DFT results

When a (100)-oriented Nb3W4Mo4 surface (C2/m, no. 12) (t_film = 14.3 Å) is calculated with HSE06, the average DOS within approximately ±0.2 eV of the Fermi level is 0.437 states/eV per atom.
We ran LDA on a (10-10) surface slab of Ni2InGa2 (about 11 Å thick, orientation given in the ordered crystal's axes, with zinc in place of the outermost gallium) and found that its average DOS within approximately ±0.2 eV of the Fermi level is 0.485 states/eV per atom.
When a (001) surface slab of CaIn2Ir4Ge4 (about 13 Å thick, orientation given in the ordered crystal's axes, with tin in place of the outermost germanium) is calculated with r2SCAN, the average DOS within approximately ±0.2 eV of the Fermi level is 0.400 states/eV per atom.
When a (11-20)-oriented FrRhF6 surface (R-3, no. 148) (t_film = 8.0 Å) is calculated with PBEsol, the average DOS within approximately ±0.2 eV of the Fermi level is 0.975 states/eV per atom, the spin polarization ratio near the Fermi energy is -100 % and the maximum site-projected spin moment is 1.028 μ_B.